Calculated properties

| Compound | Method | Remark | Result |
|---|---|---|---|
| SrH2(100)/Cu2ZnSnS4(001) interface | r2SCAN+rVV10 | - | work of interfacial separation 1.25 J m-2; minimum interfacial distance 1.64 angstrom; interface dipole Δ -0.698 eV |
| Si-terminated La2SiO5(010)–Mo(110) interface | r2SCAN+rVV10 | this method failed a lab check: a work of adhesion's change between two substrates | work of separation (WoS) 1.35 J m-2; work of adhesion (capped at twice the metal surface energy) 1.35 J m-2; equilibrium wetting angle θeq 127 deg |
| InxAl1−xAs (x = 0.8125)/InAs1−xSbx (x = 0.1875), strained to InAs0.8125Sb0.1875 (001) | HSE06 with spin–orbit coupling | - | conduction-band offset (InAs0.8125Sb0.1875 minus In0.8125Al0.1875As) -0.171 eV; valence-band offset (In0.8125Al0.1875As minus InAs0.8125Sb0.1875) -0.156 eV; theoretical bandgap of In0.8125Al0.1875As 0.435 eV; theoretical bandgap of InAs0.8125Sb0.1875 0.109 eV |
| InxGa1−xAs (x = 0.8125)/InxAl1−xAs (x = 0.5625), strained to InP (001) | HSE06 with spin–orbit coupling | - | conduction-band offset (In0.5625Al0.4375As minus In0.8125Ga0.1875As) 0.558 eV; valence-band offset (In0.8125Ga0.1875As minus In0.5625Al0.4375As) 0.313 eV; theoretical bandgap of In0.8125Ga0.1875As 0.421 eV; theoretical bandgap of In0.5625Al0.4375As 1.29 eV |
| TiN(100)/cubic GaN(100) interface | r2SCAN+rVV10 | - | minimum interfacial distance 1.81 angstrom; interface dipole Δ -4.63 eV |
| NiO(100)/InGaP2(001) [zincblende (100)] junction | r2SCAN+rVV10 with HSE06 band edges | - | valence-band offset (NiO minus InGaP2) -1.31 eV; conduction-band offset (NiO minus InGaP2) 1.54 eV |
| Ge(110)/LaOF(100) junction, lattice match 3 | r2SCAN+rVV10 with HSE06 band edges | - | valence-band offset (Ge minus LaOF) 3.87 eV; conduction-band offset (Ge minus LaOF) -1.85 eV |
| Mo0.5W0.5S2 on SnSb2Te4 | r2SCAN+rVV10 with HSE06 band edges | this method failed a lab check: barrier for holes | valence-band offset (SnSb2Te4 minus Mo0.5W0.5S2) 1.00 eV |
| NaTaxNb1−xO3 (x = 0.75)/SrSnxTi1−xO3 (x = 0.25), strained to SrTiO3 (001) | a dielectric-dependent hybrid with spin–orbit coupling | this method failed a lab check: barrier for electrons | conduction-band offset (SrSn0.25Ti0.75O3 minus NaTa0.75Nb0.25O3) -0.0232 eV |
| IrO2(110)/Cu(111) interface, lattice match 3 | r2SCAN+rVV10 | - | work of interfacial separation 2.33 J m-2; minimum interfacial distance 1.87 angstrom; work function of IrO2 minus that of Cu 1.14 eV |
| MgTe2(110)/rhombohedral BaTiO3(11-20) interface | r2SCAN+rVV10 | - | work of interfacial separation 0.982 J m-2; minimum interfacial distance 1.94 angstrom; interface dipole Δ 1.17 eV |
| NbZr/a-Al2O3 gate stack | r2SCAN | a learned potential made the glass; this method failed a lab check: effective work function on HfO₂ | effective metal work function 3.79 eV |